Formula  Symmetry  Case  Functional  Remark  Result  measured
AsGa₆P₄Sb  C222, No. 21  -  DFT (LDA)  -  calculated widest band gap in the vicinity of the Fermi level 0.640 eV; calculated HOMO-LUMO gap 0.640 eV  -
AlGaIn₆N₈  Pm, No. 6  neutral In vacancy (site 4 of 6), simulation box of 32 atoms  DFT-HSE06  -  calculated widest band gap in the vicinity of the Fermi level 1.097 eV; calculated HOMO-LUMO gap 1.097 eV; total spin moment ms of the cell 3 μ_B; maximum local spin moment 0.724 μ_B  -
Ta2NbVO10  Amm2  -  DFT-HSE06  -  calculated widest band gap in the vicinity of the Fermi level 3.364 eV; calculated HOMO-LUMO gap 3.364 eV  -
AgIn₅S₄Se₄  P4̄2m, No. 111  -  DFT-HSE06  -  calculated widest band gap in the vicinity of the Fermi level 1.206 eV; calculated HOMO-LUMO gap 1.206 eV  -
GeO₈P₂Pb  C2/c, No. 15  neutral Pb-on-P antisite, simulation box of 48 atoms  DFT-HSE06  -  calculated widest band gap in the vicinity of the Fermi level 2.441 eV; calculated HOMO-LUMO gap 1.405 eV; total spin moment ms of the cell 1 μ_B; maximum local spin moment 0.474 μ_B  -
In₂O₆SnSr  R3, No. 146  Rb-for-Sr substitution, 1 of 4 replaced  r2SCAN+D3(BJ)-ATM  -  calculated widest band gap in the vicinity of the Fermi level 1.689 eV; calculated HOMO-LUMO gap 0.000 eV  -
As₂CaIn₂O₇  R32, No. 155  -  DD-RSH-CAM+SOC  -  calculated widest band gap in the vicinity of the Fermi level 5.835 eV; calculated HOMO-LUMO gap 5.835 eV  -
wurtzite MgTe  P63mc  V substituting for Mg, 1 in 18  DFT-r2SCAN  doubtful: the run may have ended in a false, metastable or unconverged electronic or spin state  calculated widest band gap in the vicinity of the Fermi level 0.997 eV; calculated HOMO-LUMO gap 0.000 eV  undoped MgTe (β, wurtzite, P63mc): band gap = 3.49 eV (direct)
Co₂GaNb₂Sb  I4̄2d, No. 122  Ta-for-Nb substitution, 1 of 8 replaced  r2SCAN+rVV10  -  calculated widest band gap in the vicinity of the Fermi level 1.031 eV; calculated HOMO-LUMO gap 1.031 eV  -
Cd₅HgTe₆  P1, No. 1  -  DFT-PBEsol  -  calculated widest band gap in the vicinity of the Fermi level 0.326 eV; calculated HOMO-LUMO gap 0.326 eV  -
Na2MnSnBr6  R3  -  DFT-HSE06  -  calculated widest band gap in the vicinity of the Fermi level 3.557 eV; calculated HOMO-LUMO gap 3.557 eV; maximum local spin moment 4.558 μ_B  -
BiSbSe₃  Pmn2₁, No. 31  neutral O in an interstitial position, simulation box of 40 atoms  HSE06+D3(BJ)  -  calculated widest band gap in the vicinity of the Fermi level 1.329 eV; calculated HOMO-LUMO gap 1.329 eV  -